According to r2SCAN meta-GGA, an O atom (bonded to 1 In and 2 Ga; 2.00 Å from the defect) at interstitial H (charge +1; as a hydroxyl; nearest metals In at 2.8 Å, In at 2.8 Å, Ga at 2.8 Å, In at 2.9 Å and Ga at 2.9 Å) in amorphous InGaZnO4 with a low mass density of 4.75 g cm⁻³ (remark: such values missed their lab check; a learned potential made the glass) has an oxygen-17 quadrupolar coupling C_Q of 5.40 MHz and an EFG asymmetry parameter η of 0.03. According to HSE06 on r²SCAN geometries, an O atom (bonded to 3 In and 1 Zn at 1.93 to 2.19 Å) in amorphous In-Zn mixed oxide with a molar In-to-Zn ratio of 1:1 (defect-free, melt-quenched sample 4) (remark: such values missed their lab check; a learned potential made the glass) has an oxygen-17 quadrupolar coupling C_Q of -2.48 MHz. At the LAK on r²SCAN geometries level, an O atom (bonded to 4 In at 2.12 to 2.46 Å) in In-Ga-Zn oxide (amorphous, 4:2:3 metal atomic ratio) (defect-free, melt-quenched sample 2) (remark: such values missed their lab check; a learned potential made the glass) shows an oxygen-17 quadrupolar coupling C_Q of 4.88 MHz. At the HSE06 on r²SCAN geometries level, an O atom (bonded to 1 In, 1 Ga and 1 Zn; to 2 In, 1 Ga and 1 Zn without the defect; 2.41 Å from the defect) at an O vacancy (charge +2; the missing O was bonded to 2 In and 1 Ga; nearest metals In at 2.2 Å, Ga at 2.5 Å, In at 2.5 Å, Zn at 3.4 Å and In at 3.9 Å) in In-Ga-Zn oxide (amorphous, 1:1:2 metal atomic ratio) (remark: such values missed their lab check; a learned potential made the glass; includes a lasting rearrangement of the glass) shows an oxygen-17 quadrupolar coupling C_Q of 4.88 MHz. According to HSE06 on r²SCAN geometries, an O atom (bonded to 2 In and 1 Ga at 1.99 to 2.32 Å) in In-Ga-Zn oxide (amorphous, 3:1:2 metal atomic ratio) (defect-free, melt-quenched sample 2) (remark: such values missed their lab check; a learned potential made the glass) has an oxygen-17 quadrupolar coupling C_Q of 4.68 MHz. According to r²SCAN with semicore states, an O atom (bonded to 1 Ga and 2 Zn at 1.83 to 1.96 Å) in In-Ga-Zn oxide (amorphous, 1:3:6 metal atomic ratio) (defect-free, melt-quenched sample 2) (remark: such values missed their lab check; a learned potential made the glass) has an oxygen-17 quadrupolar coupling C_Q of 3.59 MHz. According to HSE06 on r²SCAN geometries, an O atom (bonded to 1 In and 3 Zn; 3.75 Å from the defect) at an O vacancy holding two H (charge +2; as one H on metal and a hydroxyl; the missing O was bonded to 1 In and 3 Zn; nearest metals Zn at 2.0 Å, Zn at 2.3 Å, Zn at 2.4 Å, In at 2.4 Å and Zn at 3.2 Å) in amorphous In-Zn mixed oxide with a molar In-to-Zn ratio of 1:3 (remark: such values missed their lab check; a learned potential made the glass) has an oxygen-17 quadrupolar coupling C_Q of 2.18 MHz. At the r2SCAN meta-GGA level, an O atom (bonded to 3 In and 1 Zn at 2.00 to 2.19 Å) in In-Ga-Zn oxide (amorphous, 5:1:3 metal atomic ratio) (defect-free, melt-quenched sample 1) (remark: such values missed their lab check; a learned potential made the glass) shows an oxygen-17 quadrupolar coupling C_Q of -0.90 MHz and an EFG asymmetry parameter η of 0.29. According to LAK on r²SCAN geometries, an O atom (bonded to 2 In and 1 Ga; 2.81 Å from the defect) at an O vacancy (charge +2; the missing O was bonded to 1 In and 3 Ga; nearest metals In at 2.0 Å, Ga at 2.3 Å, Ga at 2.5 Å, Ga at 2.6 Å and Ga at 2.9 Å) in amorphous In-Ga mixed oxide with a molar In-to-Ga ratio of 1:1 (remark: such values missed their lab check; a learned potential made the glass) has an oxygen-17 quadrupolar coupling C_Q of 5.65 MHz. At the LAK on r²SCAN geometries level, an O atom (bonded to 2 In and 1 Ga; to 3 In and 1 Ga without the defect; 2.84 Å from the defect) at an O vacancy holding one H (charge +1; as H on metal; the missing O was bonded to 1 In, 1 Ga and 1 Zn; nearest metals Ga at 1.8 Å, Zn at 1.9 Å, In at 2.2 Å, In at 3.5 Å and Ga at 3.5 Å) in amorphous In-Ga-Zn oxide (In:Ga:Zn = 2:1:2) (remark: such values missed their lab check; a learned potential made the glass) shows an oxygen-17 quadrupolar coupling C_Q of 2.95 MHz. According to LAK on r²SCAN geometries, an O atom (bonded to 2 In and 2 Zn; 3.36 Å from the defect) at an O vacancy holding one H (charge -1; as H on metal; the missing O was bonded to 2 In and 2 Zn; nearest metals Zn at 1.9 Å, In at 1.9 Å, Zn at 2.3 Å, In at 2.6 Å and Zn at 3.7 Å) in In-Ga-Zn oxide (amorphous, 2:1:3 metal atomic ratio) (remark: such values missed their lab check; a learned potential made the glass; it may ionize in a larger cell; metals trap two of the electrons, and in HSE06 such forms are almost never as stable as charge +1) has an oxygen-17 quadrupolar coupling C_Q of 1.87 MHz. At the r2SCAN meta-GGA level, an O atom (bonded to 2 In and 1 Zn at 1.88 to 2.19 Å) in In-Ga-Zn oxide (amorphous, 2:1:1 metal atomic ratio) (defect-free, melt-quenched sample 4) (remark: such values missed their lab check; a learned potential made the glass) shows an oxygen-17 quadrupolar coupling C_Q of 4.82 MHz and an EFG asymmetry parameter η of 0.47. At the HSE06 on r²SCAN geometries level, an O atom (bonded to 3 Ga; 3.95 Å from the defect) at interstitial H (charge -1; as H on metal; nearest metals Ga at 1.6 Å, Ga at 2.5 Å, Ga at 2.6 Å, Ga at 2.8 Å and Ga at 3.7 Å) in amorphous Ga2O3 (remark: such values missed their lab check; a learned potential made the glass; usually not the lowest form at this charge; includes a lasting rearrangement of the glass) shows an oxygen-17 quadrupolar coupling C_Q of 6.61 MHz. According to LAK on r²SCAN geometries, an O atom (bonded to 2 In, 1 Ga and 1 Zn; 3.16 Å from the defect) at an O vacancy holding one H (charge -1; as H on metal; the missing O was bonded to 3 In; nearest metals In at 1.9 Å, In at 2.2 Å, In at 2.4 Å, In at 2.5 Å and Ga at 3.6 Å) in amorphous In-Ga-Zn oxide (In:Ga:Zn = 5:1:6) (remark: such values missed their lab check; a learned potential made the glass; it may ionize in a larger cell; metals trap two of the electrons, and in HSE06 such forms are almost never as stable as charge +1; includes a lasting rearrangement of the glass) has an oxygen-17 quadrupolar coupling C_Q of -2.66 MHz. At the LAK on r²SCAN geometries level, an O atom (bonded to 3 In and 1 Ga; to 2 In and 1 Ga without the defect; 3.61 Å from the defect) at interstitial H (charge +1; as a hydroxyl; nearest metals In at 2.7 Å, In at 2.8 Å, In at 2.8 Å, In at 3.0 Å and In at 3.0 Å) in amorphous In-Ga oxide (In:Ga = 3:1) (remark: such values missed their lab check; a learned potential made the glass; includes a lasting rearrangement of the glass) shows an oxygen-17 quadrupolar coupling C_Q of 3.67 MHz. According to HSE06 on r²SCAN geometries, an O atom (bonded to 3 Ga at 1.89 to 1.96 Å) in amorphous Ga-Zn mixed oxide with a molar Ga-to-Zn ratio of 2:1 (defect-free, melt-quenched sample 2) (remark: such values missed their lab check; a learned potential made the glass) has an oxygen-17 quadrupolar coupling C_Q of 4.48 MHz. At the r2SCAN meta-GGA level, an O atom (bonded to 2 In and 2 Ga; 3.28 Å from the defect) at interstitial H (charge -1; as a hydroxyl; nearest metals Ga at 2.4 Å, In at 2.5 Å, In at 2.8 Å, Ga at 2.9 Å and Ga at 3.0 Å) in amorphous In-Ga mixed oxide with a molar In-to-Ga ratio of 1:2 (remark: such values missed their lab check; a learned potential made the glass; it may ionize in a larger cell; metals trap two of the electrons, and in HSE06 such forms are almost never as stable as charge +1) shows an oxygen-17 quadrupolar coupling C_Q of 1.65 MHz and an EFG asymmetry parameter η of 0.30. At the r2SCAN meta-GGA level, an O atom (bonded to 3 In and 1 Zn; 3.83 Å from the defect) at an O vacancy holding two H (charge +2; as one H on metal and a hydroxyl; the missing O was bonded to 2 In, 1 Ga and 1 Zn; nearest metals In at 1.6 Å, Ga at 2.4 Å, In at 2.5 Å, Zn at 2.8 Å and In at 3.7 Å) in In-Ga-Zn oxide (amorphous, 4:1:1 metal atomic ratio) (remark: such values missed their lab check; a learned potential made the glass; the sign means little, as η is near 1) shows an oxygen-17 quadrupolar coupling C_Q of -1.64 MHz and an EFG asymmetry parameter η of 0.94. At the HSE06 on r²SCAN geometries level, an O atom (bonded to 3 In at 1.99 to 2.08 Å) in amorphous In-Zn mixed oxide with a molar In-to-Zn ratio of 5:1 (defect-free, melt-quenched sample 1) (remark: such values missed their lab check; a learned potential made the glass) shows an oxygen-17 quadrupolar coupling C_Q of 5.40 MHz. According to r2SCAN meta-GGA, an O atom (bonded to 1 Ga and 2 Zn; 2.95 Å from the defect) at an O vacancy holding two H (charge +2; as one H on metal and a hydroxyl; the missing O was bonded to 2 Ga and 1 Zn; nearest metals Ga at 1.8 Å, Ga at 1.9 Å, Zn at 2.3 Å, Zn at 2.7 Å and Zn at 3.6 Å) in amorphous Ga-Zn mixed oxide with a molar Ga-to-Zn ratio of 1:2 (remark: such values missed their lab check; a learned potential made the glass; the sign means little, as η is near 1) has an oxygen-17 quadrupolar coupling C_Q of 4.69 MHz and an EFG asymmetry parameter η of 0.92. According to LAK on r²SCAN geometries, an O atom (bonded to 2 In and 1 Ga at 1.86 to 2.20 Å) in In-Ga-Zn oxide (amorphous, 2:2:1 metal atomic ratio) (defect-free, melt-quenched sample 7) (remark: such values missed their lab check; a learned potential made the glass) has an oxygen-17 quadrupolar coupling C_Q of 4.66 MHz. At the LAK on r²SCAN geometries level, an O atom (bonded to 3 Zn; 3.12 Å from the defect) at an O vacancy (charge 0; the missing O was bonded to 1 In, 2 Ga and 1 Zn; nearest metals Ga at 1.6 Å, In at 1.6 Å, Zn at 1.9 Å, Ga at 3.2 Å and Ga at 3.2 Å) in In-Ga-Zn oxide (amorphous, 1:2:1 metal atomic ratio) (remark: such values missed their lab check; a learned potential made the glass; includes a lasting rearrangement of the glass) shows an oxygen-17 quadrupolar coupling C_Q of 3.64 MHz. According to r2SCAN meta-GGA, an O atom (bonded to 2 In and 1 Zn; 3.21 Å from the defect) at an O vacancy holding one H (charge +1; as H on metal; the missing O was bonded to 1 In and 2 Zn; nearest metals Zn at 1.8 Å, In at 2.0 Å, Zn at 3.0 Å, Zn at 3.1 Å and Ga at 3.1 Å) in In-Ga-Zn oxide (amorphous, 1:1:4 metal atomic ratio) (remark: such values missed their lab check; a learned potential made the glass) has an oxygen-17 quadrupolar coupling C_Q of 6.21 MHz and an EFG asymmetry parameter η of 0.51. At the HSE06 on r²SCAN geometries level, an O atom (bonded to 2 In, 1 Ga and 1 Zn; 3.09 Å from the defect) at an O vacancy (charge +2; the missing O was bonded to 2 In and 2 Zn; nearest metals Zn at 2.2 Å, Zn at 2.7 Å, In at 2.9 Å, Ga at 3.1 Å and Ga at 3.1 Å) in In-Ga-Zn oxide (amorphous, 3:1:1 metal atomic ratio) (remark: such values missed their lab check; a learned potential made the glass) shows an oxygen-17 quadrupolar coupling C_Q of 1.67 MHz.